First-principles data

one F atom replacing one O atom in amorphous In-Ga-Zn oxide (In:Ga:Zn atomic ratio 1:3:2), on the oxygen site formerly bound to gallium at 1.79 Å, zinc at 1.94 and 2.10 Å and indium at 2.41 Å, Fermi energy at the conduction band edge, with respect to ½F$_2$ and ½O$_2$ by r²SCAN (remark: a learned potential made the glass; not checked against measurements; one site in one model; the ion has left its site, so it's more like an interstitial near a neutral vacancy) -> charged-state formation energy (q = -1) 0.22 eV
amorphous Al$_2$O$_3$ with 7.2 OH groups/nm², Cl atom (bonded to Si; Cl-Si 2.36 Å; one of 2 alike) of intact adsorbed SiMeCl3, surface coverage 0.90 nm⁻² by HSE06 ΔSCF on r2SCAN+rVV10 geometries (remark: its lab check passed, but had no case like this; one small patch, and a learned potential made the glass; the surface is metastable, as it has a lower form; at best metastable, as a reacted form is lower; a bond of the surface opens) -> E$_B$(Cl 2p3/2) (adsorbate-free surface E$_{vac}$ = 0, calibrated to one experimental line) 203.12 eV
loss of SiH$_3$ from Nb(SiH$_3$)F$_4$ to give NbF$_4$ in the gas phase by PBE0-D3(BJ)//ωB97X-D3(BJ) (remark: not checked against measurements) -> BDE at 0 K 1.73 eV
bare Cu(111), C atom (bonded to 3 H and C) of intact adsorbed BuOH, coverage 1.14 per nm² by PBEsol ΔSCF on r2SCAN+rVV10 geometries (remark: not checked against measurements; the hole is probably overscreened in this small cell) -> core-level C 1s binding-energy shift (relative to C bonded to 3 H and C in gaseous BuOH, after adding the adsorbate-free surface's work function) -0.98 eV
one F atom replacing one O atom in amorphous In-Ga-Zn oxide (In:Ga:Zn atomic ratio 1:3:6), O site, d(O–Ga) = 1.82, 1.83 Å and d(O–Zn) = 1.98 Å in the pristine structure, E$_F$ = E$_{CBM}$, chemical potentials from ½F$_2$ and ½O$_2$ by HSE06 (relaxed in HSE06) (remark: a learned potential made the glass; not checked against measurements; one site in one model) -> charged-state formation energy (q = +1) 0.09 eV
free-standing ZrO$_2$ slab (parent phase: non-polar orthorhombic Pbcn, orientation: (011), cation layers: 8), orientation given for a 5.0 × 5.6 × 5.2 Å bulk cell, each surface carrying 2 adsorbed H$_2$O per 38 Å² by r2SCAN+rVV10 (remark: not checked against measurements; the Pbcn crystal isn't quite a minimum; it may have no barrier to the lower form; only metastable) -> effective coordination number (ECN) in cation layer 1 from the surface, top and bottom averaged 5.5, effective coordination number (ECN) in cation layer 2 from the surface, top and bottom averaged 6.0, effective coordination number (ECN) in cation layer 3 from the surface, top and bottom averaged 5.6, effective coordination number (ECN) in cation layer 4 from the surface, top and bottom averaged 5.8
H_i point defect near the interface of a-Al$_2$O$_3$ on a-InGaZnO$_4$, within amorphous InGaZnO$_4$, 1.7 Å off interface 1, attached to 1 O in charge state q = +1, to 1 Ga and 1 In in charge state q = -1 by HSE (remark: one site in one model; shallow levels aren't counted) -> Fermi-level-independent charge state in the band gap of amorphous InGaZnO$_4$ 1 e
α-cristobalite SiO$_2$ cut along the (101) plane and hydroxylated to 4.9 Q³ Si–OH groups per nm², etch step (*O)SiF3 + H2O(g) → *OH + SiF3(OH)(g) (H2O breaking the last Si-O back bond), A$_{cell}$ = 1.63 nm² by HSE06-D3(BJ)//r2SCAN+rVV10 with a CCSD(T) cluster correction (remark: r2SCAN+rVV10 missed its lab check on barriers) -> intrinsic activation barrier (referenced to the adsorbed reactants) 1.48 eV, transition-state energy relative to the separated reactants 0.94 eV, reverse activation energy relative to the adsorbed products 1.20 eV
N$_2$OSi$_2$ (Cmc2$_1$), nickel incorporated on the silicon sublattice by HSE -> nearest-neighbour distance d$_{NN}$ of Ni (neighbour: O), charge +1 1.74 Å, nickel displacement from the lattice site in the +1 charge state 0.11 Å, nearest-neighbour distance d$_{NN}$ of Ni (neighbour: O), charge 0 1.77 Å, nickel displacement from the lattice site in the 0 charge state 0.11 Å, nearest-neighbour distance d$_{NN}$ of Ni (neighbour: O), charge -1 1.78 Å, nickel displacement from the lattice site in the -1 charge state 0.10 Å
InGaZnO$_4$ with an amorphous structure, O atom (bonded to 2 In and 1 Ga; 2.88 Å from the defect) at an O vacancy holding one H (charge -1; as H on metal; the missing O was bonded to 3 In and 1 Ga; nearest metals In at 1.6 Å, In at 1.8 Å, In at 2.2 Å, Zn at 3.5 Å and Ga at 3.6 Å) by LAK on r2SCAN geometries (remark: such values missed their lab check; a learned potential made the glass; metals trap two of the electrons, and in HSE06 such forms are almost never as stable as charge +1) -> ¹⁷O quadrupolar coupling constant C_Q 3.65 MHz
pair of neutral As and Ru atoms in vacuum, putative electronic ground state by scalar-relativistic r2SCAN -> excitation energy from the lowest to the next electron configuration found at 0.3 Å 0.35 eV, excitation energy from the lowest to the next electron configuration found at 0.5 Å 0.88 eV, excitation energy from the lowest to the next electron configuration found at 0.6 Å 0.63 eV, excitation energy from the lowest to the next electron configuration found at 0.7 Å 0.58 eV, excitation energy from the lowest to the next electron configuration found at 0.8 Å 0.05 eV, excitation energy from the lowest to the next electron configuration found at 0.9 Å 0.45 eV
gas-phase reaction Ti(C5Me5)(NH2)3 → Ti(C5Me5)(NH2)2 + NH2 by a collision-limit estimate on ωB97M(2)//PBE0-D3(BJ) (remark: not checked against measurements) -> log10 k$_∞$ (s⁻¹), upper bound, 200 °C -18.0, log10 k$_∞$ (s⁻¹), upper bound, 300 °C -11.7, log10 k$_∞$ (s⁻¹), upper bound, 400 °C -7.2
gaseous ZnCl2(C2H4), name: dichloro(ethylene)zinc by CCSD(T)//ωB97X-D3(BJ) (remark: not checked against measurements; DFT may falsely share the charge between the ion's pieces) -> adiabatic ionisation energy (cation relaxes to weakly associated fragments) 10.08 eV
the gas-phase dissociative electron attachment e⁻ + CF3SH → CF3⁻ + SH, parent molecule: trifluoromethanethiol by B2GP-PLYP-D3(BJ)//ωB97X-D3(BJ) (remark: not checked against measurements) -> thermochemical threshold E$_{th}$(0 K) 1.49 eV
RhAl (Pm-3m), interstitial O, most stable site, O next to 2 Al by r²SCAN -> energy quantum of the softest of the three localised oxygen vibrations with the host held fixed 30 meV, energy quantum of the second-highest of the three localised oxygen vibrations with the host held fixed 30 meV, vibrational quantum hν of O in a rigid host (stiffest of three modes) 104 meV
Σ35 (513)[11-2] symmetric tilt grain boundary in rock-salt HfN by r²SCAN -> distance from the centre of the largest interstitial void to the nearest atomic nucleus 2.18 Å
gas-phase dissociation SiMe(vinyl)⁺ → Si(vinyl) + CH3⁺ by ωB97M-V//ωB97X-D3(BJ) (remark: not checked against measurements) -> fragmentation energy at 0 K 5.23 eV
added Ga atom in a-SiCN:H (H content 21 at.%), charge q = +2, E$_F$ − E$_{VBM}$ = E$_g$/2, mean of the per-cell minimum-energy sites by r²SCAN (remark: not checked against measurements; the glass is a bond-switching model; the guest binds to a flaw of the glass in some cells; the glass settled further in some cells) -> solution energy with respect to elemental bulk Ga 1.56 eV, dissolution energy with respect to a free Ga atom -1.28 eV
ion-pair production in the gas phase (e + Ni(CO)$_3$(N$_2$) → CO⁺ + Ni(CO)$_2$(N$_2$)⁻ + e) by r2SCAN-D4//ωB97X-D3(BJ) (remark: not checked against measurements; the double hybrid and the other functionals disagree) -> thermochemical threshold E$_{th}$(0 K) 13.88 eV
pair of neutral He and Ta atoms in vacuum, lowest state found, impact parameter b = 0, vs. E$_{cm}$ by scalar-relativistic r2SCAN (remark: not checked against measurements) -> distance of closest approach at 300 eV 0.4694 Å, distance of closest approach at 1000 eV 0.2962 Å, distance of closest approach at 3000 eV 0.1823 Å
*C$_2$H$_6$ → *C$_2$H$_5$ + *H over Ru(0001) by harmonic transition-state theory on optB88-vdW//rev-vdW-DF2 (remark: the same calculation in rev-vdW-DF2 missed its lab check on barriers) -> 200 °C forward rate constant, log10(k/s⁻¹) 6.1, 300 °C forward rate constant, log10(k/s⁻¹) 7.2, 400 °C forward rate constant, log10(k/s⁻¹) 8.0, log10 of the reverse rate coefficient in s⁻¹ per surface site at 300 °C, for unit coverages of the reacting species 6.6, log10 of the reactive sticking coefficient at 300 °C -4.4
tetragonal rutile O$_2$Sn, nitrogen incorporated on the oxygen sublattice, charge state -1, free-carrier scattering neglected, defect concentration 1 × 10²⁰ cm⁻³, directionally averaged by PBEsol (partly with r2SCAN force constants) + T-matrix and Boltzmann transport (remark: the same calculation in r2SCAN missed its lab check on dopants that give free carriers; the defect's scattering is probably a little low) -> lattice thermal conductivity suppression (1 − κ$_L$/κ$_L$,0) at room temperature 5.9 %, 1/κ$_{defective}$ − 1/κ$_{pristine}$ at room temperature 1.6 m K/kW
bare W(110), ordered monolayer of the phosphonic acid C12H27O3P (R-PO(OH)2 → RPO3* + H2, R = dodecyl), 3.54 molecules per nm², 1 per cell by optB88-vdW on rev-vdW-DF2 geometries (remark: this kind of calculation missed its lab check; such changes were mostly too negative; noisy by about 0.05 eV) -> ΔΦ -1.57 eV
Al-terminated CsCl-type RuAl(100) with a flat, clean surface, 142 Å² surface cell by r2SCAN + Boltzmann transport (remark: this method missed its lab check on pure metals) -> 1 − p, with p the Fuchs specularity parameter (0 for specular reflection) 0.014, dρ/d(1/t) per surface in the thick-film limit 0.11 μΩ cm nm, complement of the specularity parameter, 1 - p, before structural relaxation (0 for specular scattering) 0.057, excess resistivity × film thickness per surface, thick-film limit, assuming completely diffuse surface scattering 8.33 μΩ cm nm
gaseous MoCl(PMe3), name: chloro(trimethylphosphine)molybdenum by ωB97X-D3(BJ) -> Mo–Cl interatomic distance 2.351 Å, Mo–P interatomic distance 2.497 Å, chlorine–molybdenum–phosphorus angle 180 deg
initially bare bixbyite Y$_2$O$_3$(111) surface at an adsorbed HF coverage of 9.3 nm⁻², removal of one surface atom as H2O(g), 1.94 nm² slab cell by rev-vdW-DF2//r2SCAN+rVV10 (remark: not checked against measurements; a rebuilt layer, which a real surface needn't reach; an upper bound) -> lowest removal energy found among the sites, with any ligands supplied by the surface 0.80 eV
cristobalite-like GeSe2 (I-42d), Ti on Ge's site by DD-RSH-CAM (remark: less sure for a partly filled d or f shell; a charge may not be stable; this method missed its lab check) -> charge-state transition level (-1/-2) referenced to the VBM 2.72 eV, charge-state transition level (-1/-2) under the CBM 0.15 eV
a-InGaZnO (In:Ga:Zn = 4:1:1), Zn atom (bonded to 4 O at 1.97 to 2.05 Å), quenched structure 4, no defects by r²SCAN (remark: such values missed their lab check; a learned potential made the glass) -> ⁶⁷Zn quadrupole coupling constant (C_Q) -15.5 MHz, EFG asymmetry parameter η 0.59
pair of neutral Si and Br atoms in vacuum, lowest state found, impact parameter b = 0, vs. E$_{cm}$ by scalar-relativistic r2SCAN (remark: not checked against measurements) -> distance of closest approach at 1000 eV 0.501 Å, distance of closest approach at 3000 eV 0.3282 Å
copper interstitial in amorphous SiOCN with 11% hydrogen, q = +1, cell-to-cell mean by HSE06 on r2SCAN geometries (remark: not checked against measurements; the glass is a bond-switching model) -> E$_m$ (10 Å, from lowest-energy site) 1.14 eV
Si$_{27}$C$_{18}$O$_{45}$H$_{54}$ model of porous organosilicate glass (SiCOH) with two methyls for every three silicon atoms, reaction Si-O + H2O → Si-OH + H-O of one molecule with one Si-O bond, at one 1.63 Å bond picked for a low product, with the attacked Si bonded to 3 O and 1 C, and the leaving O to 2 Si at an angle of 160° to the bond, in the product by r2SCAN+rVV10 (remark: the glass is a bond-switching model) -> d(Si–O) between the attacked and leaving atoms 4.17 Å, distance between the attacked Si and the O of the molecule 1.64 Å, interatomic distance between the reacting molecule's O and the migrating H 1.77 Å, distance d(O–H) between the leaving and transferred atoms 0.98 Å
a-In-Zn-O (cation ratio In:Zn = 1:3), Zn atom (bonded to 4 O; 4.00 Å from the defect) at an O vacancy holding two H (charge 0; as two H on metals; the missing O was bonded to 2 In and 2 Zn; nearest metals Zn at 1.9 Å, Zn at 2.3 Å, In at 2.4 Å, In at 2.6 Å and Zn at 2.7 Å) by r²SCAN (remark: not checked against measurements; a learned potential made the glass; includes a lasting rearrangement of the glass; with the core hole its sign may differ) -> Zn 1s XPS binding energy shift (initial-state approximation) referenced to the mean of all Zn sites in the defect-free film 0.17 eV, initial-state contribution to the Zn 1s binding energy shift, referenced to the same atom with no defect present 0.08 eV